r2SCAN+rVV10 gives the (001) surface of Hf2TiC2 (C2/m) (17.6 Å film) a density of states within about 0.2 eV of the Fermi level of 0.410 states/eV per atom.